Relaxed structures from a DFT study of these cases:
- a regular C-C bond with added N near the interface of SiO2 on the polar faces of 4H-SiC (model 4)
- a regular C-C bond near the interface of SiO2 on the polar faces of 4H-SiC (model 4)

They can include metastable forms and reference structures, such as a clean host or a free molecule. Learned potentials proposed many of the starting structures, and made any amorphous part.

A periodic cell (C92H8NO62Si118, net moment 1 μB), relaxed in r2SCAN:
281
Lattice="11.0972 0 0 -0.4268 11.089 0 -0.2095 -0.4619 25.8273" pbc="T T T"
C 8.886 4.116 0.644
C 10.213 9.211 0.552
C 1.646 0.389 0.707
C 9.738 1.119 0.715
C 6.713 1.914 0.685
C 0.763 3.325 0.707
C 7.176 9.96 0.685
C 4.181 10.662 0.738
C 3.769 2.571 0.826
C 5.921 4.712 0.807
C 2.946 5.53 0.775
C -0.044 6.275 0.758
C 8.046 7.029 0.788
C 5.071 7.733 0.823
C 2.183 8.557 0.761
Si 6.315 0.149 1.254
Si 0.352 1.604 1.34
Si 8.451 2.368 1.296
Si 10.595 4.565 1.339
Si 1.68 6.784 1.302
Si 9.77 7.516 1.305
Si 0.805 9.743 1.308
Si 8.92 10.455 1.256
Si 3.349 0.838 1.372
Si 2.479 3.813 1.353
Si 7.628 5.301 1.369
Si 4.644 6.003 1.36
Si 6.77 8.234 1.38
Si 5.445 3.053 1.513
Si 3.842 8.968 1.511
C 6.349 0.126 3.193
C 0.364 1.596 3.23
C 8.471 2.347 3.209
C 10.604 4.555 3.233
C 1.663 6.788 3.217
C 9.765 7.521 3.214
C 0.796 9.723 3.212
C 8.912 10.459 3.18
C 3.355 0.844 3.263
C 5.477 3.058 3.347
C 2.491 3.811 3.253
C 7.625 5.292 3.259
C 4.655 6.015 3.262
C 6.775 8.254 3.264
C 3.809 8.984 3.345
Si 9.75 1.102 3.836
Si -0.053 6.288 3.844
Si 10.184 9.236 3.845
Si 7.201 9.983 3.843
Si 1.643 0.361 3.863
Si 6.779 1.831 3.882
Si 3.759 2.571 3.908
Si 0.784 3.322 3.867
Si 8.904 4.059 3.869
Si 5.925 4.797 3.908
Si 2.932 5.54 3.863
Si 8.062 7.022 3.869
Si 5.084 7.741 3.912
Si 2.076 8.496 3.881
Si 4.229 10.725 3.892
C 9.751 1.102 5.735
C -0.058 6.281 5.739
C 10.182 9.241 5.738
C 7.197 9.983 5.742
C 1.646 0.364 5.753
C 6.778 1.836 5.771
C 3.775 2.576 5.782
C 0.786 3.318 5.753
C 8.905 4.055 5.757
C 5.924 4.799 5.782
C 2.929 5.54 5.751
C 8.055 7.019 5.756
C 5.072 7.754 5.785
C 2.071 8.499 5.763
C 4.221 10.723 5.774
Si 8.054 0.607 6.396
Si 5.068 1.351 6.413
Si 2.067 2.094 6.396
Si 10.18 2.822 6.391
Si 7.205 3.563 6.404
Si 4.209 4.306 6.392
Si 1.219 5.045 6.375
Si 9.333 5.782 6.381
Si 6.348 6.525 6.403
Si 3.356 7.262 6.393
Si 0.362 8.007 6.382
Si 8.474 8.75 6.378
Si 5.497 9.487 6.404
Si 2.507 10.226 6.391
Si 10.605 10.966 6.375
C -0.064 -0.116 8.268
C 8.052 0.607 8.291
C 5.07 1.347 8.309
C 2.074 2.103 8.287
C 10.179 2.82 8.296
C 7.205 3.564 8.301
C 4.214 4.302 8.274
C 1.219 5.043 8.263
C 9.326 5.782 8.275
C 6.335 6.529 8.284
C 3.353 7.258 8.283
C 0.359 8.008 8.276
C 8.467 8.752 8.272
C 5.492 9.489 8.307
C 2.506 10.227 8.283
Si 1.647 0.378 8.888
Si 9.748 1.094 8.93
Si 6.782 1.838 8.932
Si 3.79 2.584 8.913
Si 0.786 3.331 8.915
Si 8.912 4.06 8.93
Si 5.918 4.801 8.902
Si 2.929 5.521 8.891
Si -0.061 6.27 8.885
Si 8.04 7.022 8.886
Si 5.056 7.762 8.921
Si 2.076 8.496 8.894
Si 10.173 9.253 8.887
Si 7.2 9.982 8.936
Si 4.207 10.713 8.944
C 1.647 0.388 10.754
C 9.739 1.088 10.835
C 6.788 1.837 10.819
C 3.803 2.58 10.803
C 0.781 3.333 10.812
C 8.915 4.067 10.836
C 5.915 4.806 10.776
C 2.93 5.5 10.767
C -0.056 6.27 10.76
C 8.034 7.027 10.754
C 5.047 7.765 10.817
C 2.073 8.489 10.772
C 10.174 9.259 10.764
C 7.194 9.987 10.842
C 4.199 10.71 10.858
Si 9.757 7.518 11.324
Si 0.797 9.748 11.349
Si 3.34 0.88 11.433
Si 0.351 1.598 11.408
Si 5.52 3.08 11.431
Si 2.506 3.768 11.433
Si 7.617 5.307 11.41
Si 4.622 6.024 11.4
Si 1.662 6.743 11.365
Si 6.766 8.259 11.433
Si 6.339 0.132 11.493
Si 8.487 2.344 11.49
Si 10.617 4.583 11.49
Si 3.75 8.977 11.485
Si 8.902 10.447 11.513
C 9.761 7.52 13.14
C 1.703 6.678 13.211
C 0.817 9.766 13.189
C 3.288 0.979 13.342
C 0.329 1.592 13.266
C 5.755 3.156 13.269
C 2.536 3.629 13.35
C 7.621 5.342 13.291
C 4.601 6.023 13.275
C 6.769 8.257 13.327
C 6.325 0.151 13.403
C 8.521 2.358 13.413
C 3.723 8.985 13.45
C 10.628 4.62 13.496
C 8.903 10.41 13.543
Si 8.12 7.055 13.824
Si 1.592 0.36 13.867
Si 5.904 4.858 13.9
Si 2.934 5.435 13.895
Si -0.001 6.48 13.94
Si 5.073 7.721 13.934
Si 1.897 8.418 13.933
Si 10.335 9.097 13.945
Si 9.777 1.094 14.006
Si 6.817 1.868 14.039
C 3.336 2.405 13.959
Si 0.771 3.279 13.973
Si 8.864 4.133 14.021
Si 4.156 10.771 14.005
Si 7.115 9.951 14.076
N 3.905 2.439 15.105
C 0.373 8.014 15.16
O 8.44 7.017 15.44
O 1.437 0.405 15.512
H 3.875 3.354 15.543
O 5.697 4.948 15.528
O 2.835 5.422 15.531
O 10.024 1.18 15.644
O 0.807 3.012 15.612
O 8.604 4.383 15.646
O 5.349 7.532 15.554
O 4.203 10.573 15.63
O 7.011 1.931 15.663
O 6.756 9.883 15.708
Si 0.435 1.518 16.182
H 0.38 8.068 16.241
Si 8.462 5.779 16.494
Si 5.621 6.246 16.521
Si 5.426 10.206 16.628
Si 2.907 5.52 17.143
Si 6.731 1.855 17.247
O 7.056 6.07 17.311
O 9.793 5.764 17.4
O 1.453 6.128 17.541
O 4.315 6.289 17.488
O 6.168 0.389 17.563
O 5.596 2.941 17.608
O 0.559 1.454 17.766
O 4.897 9.178 17.789
O 3.212 4.125 17.91
O 8.026 1.968 18.234
Si -0.019 6.23 18.241
O -0.35 7.782 18.587
Si 4.493 3.452 18.664
Si 0.243 0.89 19.242
O 10.499 10.398 19.169
Si 4.588 9.624 19.329
O 3.924 -0.277 19.457
O 3.79 2.273 19.465
O 0.06 5.253 19.551
Si -0.013 8.966 19.636
O 5.373 4.344 19.715
O 10.13 1.802 19.832
Si 8.507 1.969 19.795
O 1.589 9.014 19.771
O 5.956 10.042 20.023
O 1.6 0.964 20.122
Si 3.219 0.974 20.184
O 2.266 6.477 20.236
O 4.043 8.374 20.215
O 7.915 3.383 20.375
Si 2.539 8.03 20.636
O 7.986 0.768 20.768
Si 1.098 5.462 20.758
Si 6.44 3.894 20.864
O 8.246 9.264 20.937
O 10.582 8.498 21.105
Si 7.076 10.354 21.101
O 1.825 4.16 21.398
O 5.814 2.594 21.591
O 8.585 6.745 21.731
O 3.656 1.083 21.753
Si 9.155 8.259 21.803
O 6.552 5.134 21.893
O 0.404 6.18 22.033
O 2.15 8.216 22.215
Si 4.58 2.16 22.517
O 6.562 10.076 22.617
Si 7.499 6.105 22.757
Si 2.454 4.372 22.899
O 3.796 3.511 22.953
Si 1.395 7.025 23.035
O 2.62 5.953 23.305
O 6.642 7.376 23.38
O 9.183 8.565 23.41
Si 6.252 8.944 23.738
O 5.209 1.537 23.884
O 8.25 5.177 23.898
O 4.644 9.029 23.949
O 7.656 2.55 24.046
O 2.973 -0.347 24.139
O 1.001 1.432 24.106
O 10.124 3.249 24.091
O 1.475 3.927 24.079
O -0.017 10.059 24.072
O 0.329 7.466 24.176
Si 10.375 8.68 24.515
Si 8.657 3.729 24.579
Si 1.476 0.003 24.677
Si 0.477 2.845 24.688
Si 6.274 2.275 24.859
Si 3.469 9.623 24.873
O 7.043 9.461 25.058
O 5.742 3.835 25.216
O 2.454 8.327 25.198
H 9.534 0.667 25.443
H 2.773 5.078 25.512
H -0.257 5.796 25.49
H 7.796 6.568 25.524
H 3.625 2.122 25.559
H 4.802 7.276 25.557

A periodic cell (C92H8NO62Si118, charge +2, net moment 1 μB), relaxed in r2SCAN:
281
Lattice="11.0972 0 0 -0.4268 11.089 0 -0.2095 -0.4619 25.8273" pbc="T T T"
C 10.204 9.208 0.55
C 8.877 4.115 0.638
C 1.635 0.388 0.701
C 9.728 1.118 0.711
C 6.705 1.913 0.685
C 0.753 3.325 0.7
C 7.167 9.957 0.683
C 4.171 10.662 0.735
C 3.759 2.571 0.819
C 5.913 4.712 0.8
C 2.935 5.532 0.77
C -0.055 6.275 0.755
C 8.035 7.029 0.785
C 5.061 7.734 0.82
C 2.172 8.558 0.757
Si 6.306 0.148 1.244
Si 8.911 10.454 1.246
Si 0.341 1.604 1.328
Si 8.443 2.368 1.286
Si 2.468 3.814 1.339
Si 10.584 4.565 1.327
Si 4.634 6.003 1.347
Si 1.668 6.786 1.291
Si 9.758 7.517 1.299
Si 0.793 9.743 1.298
Si 3.338 0.838 1.36
Si 7.619 5.301 1.358
Si 6.76 8.234 1.375
Si 5.435 3.053 1.502
Si 3.831 8.968 1.502
C 6.338 0.127 3.191
C 0.352 1.598 3.225
C 8.461 2.35 3.206
C 2.478 3.813 3.246
C 10.591 4.559 3.227
C 1.649 6.791 3.213
C 9.752 7.523 3.214
C 0.783 9.723 3.208
C 8.901 10.461 3.178
C 3.343 0.846 3.257
C 5.465 3.06 3.341
C 7.614 5.294 3.255
C 4.644 6.017 3.257
C 6.764 8.255 3.264
C 3.797 8.985 3.341
Si 1.629 0.36 3.845
Si 9.739 1.104 3.823
Si 0.769 3.326 3.848
Si 2.919 5.543 3.845
Si -0.065 6.291 3.832
Si 10.171 9.238 3.835
Si 7.19 9.986 3.833
Si 6.769 1.833 3.866
Si 3.747 2.574 3.89
Si 8.893 4.063 3.856
Si 5.914 4.8 3.892
Si 8.05 7.024 3.86
Si 5.073 7.742 3.9
Si 2.063 8.498 3.868
Si 4.217 10.725 3.876
C 1.629 0.363 5.744
C 9.737 1.106 5.736
C 0.767 3.326 5.743
C 2.914 5.548 5.744
C -0.072 6.287 5.739
C 10.168 9.243 5.74
C 7.185 9.987 5.745
C 6.767 1.841 5.765
C 3.759 2.58 5.775
C 8.891 4.061 5.756
C 5.913 4.804 5.777
C 8.042 7.023 5.76
C 5.059 7.757 5.785
C 2.057 8.504 5.762
C 4.208 10.724 5.769
Si 8.04 0.612 6.384
Si 5.058 1.352 6.383
Si 2.04 2.094 6.359
Si 10.164 2.828 6.375
Si 7.192 3.568 6.387
Si 4.196 4.316 6.362
Si 1.205 5.051 6.357
Si 9.32 5.788 6.373
Si 6.335 6.529 6.393
Si 3.343 7.27 6.377
Si 0.349 8.011 6.373
Si 8.461 8.753 6.371
Si 5.485 9.49 6.391
Si 2.493 10.231 6.373
Si 10.589 10.968 6.363
C 2.033 2.102 8.249
C 11.013 -0.113 8.272
C 8.034 0.616 8.297
C 5.057 1.352 8.291
C 10.159 2.828 8.297
C 7.191 3.573 8.299
C 4.199 4.312 8.255
C 1.207 5.051 8.261
C 9.314 5.789 8.281
C 6.321 6.533 8.292
C 3.342 7.271 8.281
C 0.347 8.015 8.281
C 8.453 8.756 8.28
C 5.481 9.492 8.311
C 2.493 10.236 8.283
Si 3.746 2.583 8.811
Si 1.626 0.381 8.86
Si 9.731 1.103 8.922
Si 6.766 1.851 8.909
Si 0.765 3.339 8.883
Si 8.898 4.071 8.921
Si 5.902 4.805 8.877
Si 2.92 5.537 8.861
Si -0.072 6.278 8.879
Si 8.027 7.026 8.884
Si 5.043 7.767 8.915
Si 2.063 8.505 8.886
Si 10.159 9.256 8.883
Si 7.188 9.988 8.93
Si 4.2 10.719 8.914
C 3.721 2.572 10.675
C 1.622 0.391 10.756
C 9.717 1.103 10.845
C 6.761 1.866 10.838
C 0.754 3.345 10.814
C 8.903 4.079 10.849
C 5.897 4.798 10.786
C 2.931 5.526 10.762
C -0.061 6.279 10.769
C 8.019 7.027 10.767
C 5.037 7.77 10.831
C 2.067 8.504 10.779
C 10.162 9.265 10.773
C 7.182 10.001 10.852
C 4.202 10.722 10.864
Si 3.323 0.871 11.329
Si 5.403 3.065 11.287
Si 2.478 3.805 11.313
Si 9.749 7.523 11.328
Si 0.331 1.608 11.405
Si 7.601 5.305 11.411
Si 4.629 6.029 11.408
Si 1.653 6.762 11.365
Si 6.758 8.268 11.432
Si 0.782 9.749 11.356
Si 6.346 0.156 11.494
Si 8.47 2.367 11.491
Si 10.602 4.601 11.496
Si 3.743 8.986 11.485
Si 8.894 10.454 11.511
C 4.854 2.891 13.063
C 9.77 7.521 13.15
C 1.724 6.69 13.219
C 0.828 9.788 13.203
C 0.322 1.601 13.265
C 2.525 3.608 13.337
C 7.619 5.323 13.307
C 4.643 5.995 13.307
C 6.77 8.265 13.333
C 6.355 0.202 13.422
C 3.28 1.035 13.394
C 8.528 2.395 13.434
C 3.477 2.494 13.386
C 10.643 4.63 13.528
C 3.731 9.014 13.466
C 8.909 10.418 13.553
Si 8.129 7.071 13.831
Si 1.575 0.383 13.89
Si 2.957 5.456 13.893
Si 9.798 1.093 14.018
Si 0.766 3.265 13.993
Si 0.016 6.491 13.961
Si 5.079 7.754 13.959
Si 1.9 8.436 13.954
Si 10.343 9.104 13.959
Si 4.203 10.789 14.009
Si 8.889 4.165 14.076
Si 5.987 4.985 14.074
Si 7.139 9.945 14.091
Si 7.005 1.781 14.211
N 5.706 3.124 14.184
H 5.222 3.037 15.088
C 0.382 8.024 15.172
O 8.422 7.041 15.443
O 1.462 0.424 15.534
O 2.876 5.367 15.511
O 10.052 1.193 15.646
O 0.85 3.005 15.623
O 5.306 7.642 15.587
O 4.26 10.721 15.646
O 8.54 4.431 15.684
O 5.753 5.13 15.662
O 6.76 9.877 15.708
O 7.265 1.757 15.794
Si 0.451 1.525 16.221
H 0.383 8.076 16.255
Si 8.441 5.845 16.549
Si 5.613 6.432 16.646
Si 5.449 10.2 16.658
Si 2.925 5.494 17.137
Si 6.841 1.777 17.361
O 9.793 5.785 17.404
O 7.069 6.25 17.397
O 5.615 2.835 17.465
O 1.447 6.044 17.504
O 4.255 6.381 17.519
O 6.259 0.32 17.645
O 0.543 1.47 17.797
O 3.325 4.103 17.848
O 4.896 9.154 17.78
Si 0 6.218 18.252
O 8.071 1.983 18.367
Si 4.583 3.396 18.603
O -0.283 7.785 18.556
O -0.565 10.39 19.175
Si 0.278 0.876 19.282
Si 4.613 9.595 19.348
O 3.961 -0.297 19.435
O 3.865 2.24 19.416
O 5.537 4.266 19.597
O 0.059 5.244 19.556
Si 0.018 8.954 19.642
O 1.617 9.023 19.792
O 10.19 1.779 19.924
Si 8.575 1.962 19.93
O 5.992 10.013 20.015
O 1.659 0.962 20.104
Si 3.274 0.96 20.169
O 2.255 6.474 20.22
O 4.061 8.347 20.223
O 8.01 3.384 20.498
Si 2.551 8.017 20.651
O 8.006 0.748 20.837
Si 1.1 5.453 20.769
Si 6.496 3.882 20.872
O 8.272 9.253 20.939
O -0.507 8.45 21.086
Si 7.092 10.324 21.122
O 1.84 4.152 21.391
O 5.827 2.592 21.567
O 3.699 1.072 21.732
O 8.572 6.726 21.719
Si 9.165 8.229 21.799
O 6.522 5.146 21.868
O 0.411 6.163 22.046
O 2.16 8.196 22.226
Si 4.604 2.156 22.509
O 6.555 10.046 22.619
Si 7.482 6.099 22.75
O 3.817 3.504 22.933
Si 2.469 4.358 22.896
Si 1.403 7.007 23.051
O 2.63 5.936 23.31
O 6.628 7.362 23.381
O 9.19 8.534 23.404
Si 6.239 8.924 23.745
O 5.222 1.529 23.875
O 8.225 5.169 23.889
O 7.66 2.54 24.045
O 4.632 9.022 23.951
O 2.965 -0.34 24.135
O 0.964 1.416 24.098
O 10.126 3.273 24.082
O 1.498 3.897 24.076
O -0.016 10.038 24.064
O 0.333 7.447 24.186
Si 10.375 8.663 24.512
Si 8.652 3.729 24.57
Si 1.462 -0.004 24.668
Si 0.47 2.84 24.677
Si 6.277 2.271 24.856
Si 3.458 9.626 24.866
O 7.037 9.447 25.059
O 5.738 3.829 25.211
O 2.445 8.329 25.197
H 9.522 0.666 25.437
H 2.761 5.082 25.506
H -0.271 5.797 25.488
H 7.785 6.571 25.521
H 3.617 2.122 25.552
H 4.794 7.279 25.554

A periodic cell (C92H8NO62Si118, charge +1), relaxed in r2SCAN:
281
Lattice="11.0972 0 0 -0.4268 11.089 0 -0.2095 -0.4619 25.8273" pbc="T T T"
C 8.886 4.12 0.64
C 10.214 9.213 0.555
C 1.646 0.392 0.709
C 9.74 1.121 0.717
C 6.713 1.915 0.685
C 0.762 3.327 0.711
C 7.177 9.96 0.678
C 4.181 10.664 0.741
C 3.77 2.573 0.829
C 5.923 4.713 0.809
C 2.948 5.532 0.779
C -0.042 6.277 0.761
C 8.048 7.029 0.787
C 5.072 7.734 0.825
C 2.184 8.559 0.765
Si 6.317 0.149 1.25
Si 0.353 1.606 1.341
Si 8.452 2.37 1.291
Si 10.594 4.567 1.337
Si 1.682 6.786 1.302
Si 9.771 7.518 1.305
Si 0.806 9.746 1.307
Si 8.921 10.457 1.252
Si 3.35 0.84 1.372
Si 2.48 3.815 1.352
Si 7.63 5.302 1.368
Si 4.647 6.004 1.359
Si 6.773 8.236 1.376
Si 5.447 3.054 1.512
Si 3.844 8.969 1.511
C 6.354 0.126 3.195
C 0.367 1.597 3.234
C 8.474 2.348 3.211
C 10.606 4.556 3.236
C 1.666 6.789 3.221
C 9.768 7.523 3.218
C 0.8 9.725 3.216
C 8.916 10.46 3.181
C 3.359 0.845 3.267
C 5.481 3.057 3.35
C 2.494 3.811 3.257
C 7.628 5.292 3.263
C 4.659 6.015 3.265
C 6.78 8.254 3.264
C 3.815 8.984 3.348
Si 9.754 1.103 3.835
Si -0.049 6.29 3.843
Si 10.188 9.238 3.844
Si 7.208 9.983 3.84
Si 1.646 0.362 3.862
Si 6.784 1.83 3.88
Si 3.763 2.572 3.908
Si 0.786 3.323 3.865
Si 8.907 4.059 3.868
Si 5.929 4.796 3.907
Si 2.936 5.541 3.861
Si 8.065 7.022 3.868
Si 5.09 7.74 3.909
Si 2.08 8.497 3.878
Si 4.234 10.725 3.89
C 9.758 1.102 5.743
C -0.054 6.283 5.742
C 10.189 9.242 5.743
C 7.208 9.981 5.746
C 1.651 0.367 5.758
C 6.785 1.834 5.777
C 3.779 2.577 5.789
C 0.79 3.32 5.758
C 8.909 4.053 5.763
C 5.929 4.796 5.788
C 2.934 5.541 5.756
C 8.059 7.017 5.763
C 5.079 7.75 5.788
C 2.077 8.502 5.766
C 4.23 10.723 5.779
Si 8.063 0.606 6.396
Si 5.074 1.352 6.411
Si 2.07 2.096 6.396
Si 10.186 2.823 6.393
Si 7.209 3.561 6.404
Si 4.213 4.307 6.391
Si 1.222 5.047 6.373
Si 9.338 5.781 6.379
Si 6.353 6.519 6.406
Si 3.361 7.265 6.389
Si 0.368 8.008 6.379
Si 8.484 8.746 6.378
Si 5.508 9.483 6.396
Si 2.513 10.229 6.385
Si 10.614 10.966 6.378
C -0.049 -0.115 8.282
C 8.064 0.603 8.302
C 5.075 1.35 8.32
C 2.076 2.109 8.295
C 10.188 2.822 8.307
C 7.209 3.559 8.31
C 4.214 4.305 8.283
C 1.221 5.048 8.266
C 9.331 5.777 8.277
C 6.34 6.514 8.301
C 3.36 7.264 8.285
C 0.369 8.01 8.279
C 8.485 8.742 8.279
C 5.51 9.479 8.301
C 2.518 10.234 8.283
Si 1.664 0.384 8.893
Si 9.764 1.095 8.935
Si 6.791 1.834 8.929
Si 3.786 2.591 8.908
Si 0.792 3.341 8.921
Si 8.917 4.059 8.929
Si 5.917 4.784 8.911
Si 2.928 5.531 8.885
Si -0.059 6.274 8.88
Si 8.048 7.011 8.89
Si 5.064 7.756 8.915
Si 2.084 8.506 8.887
Si 10.19 9.252 8.893
Si 7.219 9.97 8.926
Si 4.228 10.701 8.921
C 1.68 0.405 10.781
C 9.766 1.09 10.849
C 6.803 1.822 10.838
C 3.792 2.587 10.818
C 0.785 3.357 10.832
C 8.913 4.063 10.842
C 5.904 4.769 10.819
C 2.922 5.522 10.766
C -0.062 6.28 10.759
C 8.038 7.005 10.765
C 5.06 7.75 10.817
C 2.083 8.512 10.77
C 10.2 9.262 10.78
C 7.227 9.963 10.833
C 4.24 10.687 10.831
Si 1.647 6.778 11.342
Si 9.757 7.524 11.334
Si 3.406 0.853 11.392
Si 0.377 1.623 11.427
Si 5.506 3.025 11.417
Si 7.607 5.285 11.424
Si 4.612 6.018 11.4
Si 6.78 8.239 11.429
Si 0.819 9.772 11.378
Si 6.382 0.092 11.469
Si 8.51 2.339 11.489
Si 2.495 3.814 11.456
Si 10.602 4.604 11.495
Si 3.767 8.962 11.472
Si 8.926 10.443 11.511
C 1.631 6.809 13.181
C 9.729 7.549 13.153
C 0.861 9.877 13.231
C 3.525 0.977 13.328
C 0.372 1.653 13.288
C 7.528 5.269 13.31
C 4.562 5.994 13.274
C 6.777 8.22 13.322
C 6.403 0.072 13.373
C 8.53 2.345 13.417
C 5.463 2.88 13.411
C 2.348 3.892 13.41
C 10.545 4.676 13.499
C 3.746 8.946 13.455
C 8.931 10.413 13.542
C 4.127 2.294 13.71
Si 8.094 7.009 13.834
Si 1.709 0.498 13.901
Si 5.802 4.759 13.918
Si 2.83 5.643 13.883
Si 5.095 7.677 13.934
Si 10.35 9.142 13.948
Si 9.821 1.086 14.015
Si 6.874 1.763 14.022
Si 0.668 3.371 14.012
Si 8.818 4.123 14.034
Si -0.041 6.532 13.952
Si 1.882 8.492 13.955
Si 4.273 10.672 13.973
Si 7.169 9.895 14.073
N 3.294 3.151 14.332
H 3.783 3.775 14.968
C 0.365 8.056 15.173
O 8.435 6.955 15.442
O 1.579 0.58 15.541
O 5.594 4.868 15.546
O 2.791 5.584 15.517
O 5.371 7.472 15.546
O 10.081 1.132 15.648
O 6.995 1.86 15.645
O 0.703 3.105 15.647
O 4.285 10.643 15.609
O 8.559 4.328 15.659
O 6.783 9.821 15.696
Si 0.458 1.581 16.211
H 0.34 8.116 16.255
Si 8.441 5.725 16.509
Si 5.584 6.192 16.533
Si 5.472 10.175 16.632
Si 2.875 5.538 17.141
Si 6.749 1.815 17.246
O 7.021 5.998 17.299
O 9.768 5.717 17.41
O 5.518 2.815 17.534
O 4.288 6.293 17.504
O 6.283 0.321 17.585
O 1.415 6.098 17.564
O 0.56 1.484 17.791
O 3.216 4.099 17.806
O 4.863 9.165 17.759
O 8.031 2.027 18.216
Si -0.056 6.203 18.266
Si 4.465 3.407 18.608
O -0.392 7.76 18.579
O 10.488 10.383 19.131
Si 0.233 0.872 19.251
Si 4.577 9.594 19.319
O 3.718 2.277 19.439
O 3.948 -0.274 19.46
O 5.392 4.294 19.622
O 0.016 5.233 19.577
Si -0.032 8.952 19.618
O 1.574 8.995 19.731
O 10.112 1.771 19.843
Si 8.494 1.972 19.791
O 5.969 9.947 20
O 1.587 0.917 20.134
Si 3.207 0.963 20.186
O 2.226 6.458 20.23
O 4.012 8.343 20.182
O 7.917 3.387 20.376
Si 2.509 8.012 20.617
O 7.915 0.764 20.715
Si 6.429 3.896 20.828
Si 1.064 5.447 20.777
O 8.277 9.3 20.944
O -0.513 8.487 21.094
Si 7.061 10.339 21.083
O 1.8 4.149 21.412
O 5.793 2.608 21.563
O 3.652 1.093 21.747
O 8.567 6.758 21.711
O 6.528 5.155 21.835
Si 9.157 8.263 21.802
O 0.382 6.174 22.052
O 2.129 8.214 22.195
Si 4.577 2.171 22.511
O 6.545 10.071 22.599
Si 7.478 6.107 22.729
O 3.796 3.521 22.947
Si 2.449 4.375 22.904
Si 1.386 7.027 23.035
O 2.615 5.958 23.297
O 6.627 7.376 23.365
O 9.187 8.556 23.409
Si 6.243 8.943 23.73
O 5.212 1.546 23.872
O 8.221 5.17 23.869
O 4.637 9.032 23.948
O 7.66 2.545 24.045
O 2.969 -0.341 24.141
O 0.991 1.435 24.108
O 10.127 3.27 24.089
O 1.486 3.929 24.097
O -0.022 10.063 24.075
O 0.335 7.471 24.185
Si 10.375 8.682 24.517
Si 8.652 3.736 24.568
Si 1.472 0.007 24.677
Si 0.475 2.851 24.691
Si 6.276 2.276 24.855
Si 3.466 9.628 24.874
O 7.04 9.458 25.05
O 5.745 3.835 25.218
O 2.456 8.33 25.203
H 9.539 0.67 25.444
H 2.775 5.079 25.516
H -0.254 5.798 25.494
H 7.8 6.566 25.523
H 3.626 2.123 25.562
H 4.803 7.278 25.559
